Calculations on a two-dimensional (2D) nanosheet of As5 P1 (biaxially strained in plane by +0.75%) with DFT-PBEsol (remark: doubtful) yield an electron affinity of 3.83 eV.
With HSE06@PBE, we obtain for a two-dimensional (2D) nanosheet of Ga1 In1 S1 Se1 (biaxially strained in plane by +0.75%) an electron affinity of 3.42 eV.
Calculations on a two-dimensional (2D) nanosheet of Pt3 S2 Se2 Te2 with optB86b-vdW yield an electron affinity of 4.51 eV.
Calculations on a sheet of ZrSnSSe3 with DFT-HSE06 yield an electron affinity of 5.91 eV.
With vdW-DF-cx, we obtain for a two-dimensional (2D) nanosheet of In1 Sb1 Sn1 Te4 (remark: doubtful) an electron affinity of 4.93 eV.
Calculations on a two-dimensional (2D) nanosheet of Ge2 S3 Se1 (constrained to the Sn2S3Se lattice) with r²SCAN-L yield an electron affinity of 5.89 eV.
Calculations on a two-dimensional (2D) nanosheet of Hf1 S6 Sn2 with DFT-HSE06 yield an electron affinity of 5.38 eV.
Calculations on a two-dimensional (2D) nanosheet of Pb1 Se2 Sn1 (constrained to the SnHgSe2 lattice) with HSE06@PBE (remark: doubtful) yield an electron affinity of 4.90 eV.
Calculations on a two-dimensional (2D) nanosheet of Bi4 Ge1 Se8 Sn1 with DFT-r2SCAN (remark: doubtful) yield an electron affinity of 5.67 eV.
With DFT-HSE06, we obtain for a two-dimensional (2D) nanosheet of Bi1 Ge1 Sc1 Te4 (biaxially strained in plane by +0.75%) (remark: doubtful) an electron affinity of 4.99 eV.
With DFT-r2SCAN, we obtain for a two-dimensional (2D) nanosheet of Hf4 Se3 Te5 (biaxially strained in plane by -0.75%) an electron affinity of 4.76 eV.
Calculations on a two-dimensional (2D) nanosheet of F1 I1 Pb1 (in-plane uniaxial ε = +1%, ⊥ shortest lattice translation) with DFT-PBEsol yield an electron affinity of 4.28 eV.